Computed values

Formula  Space group  Method  Remark  Mixing enthalpy with respect to Amm2 CsRbLi2Br4 and Amm2 CsRbLi2Cl4 [meV atom⁻¹]
ordered Cs0.25Rb0.25Li0.5Br0.5Cl0.5  Amm2, no. 38  DFT-r2SCAN  doubtful: the cell and its end members may not have kept one structure  20.23
ordered Cs0.25Rb0.25Li0.5Br0.75Cl0.25  Amm2, no. 38  rSCAN  doubtful: it includes the strain energy of another functional's geometry  9.656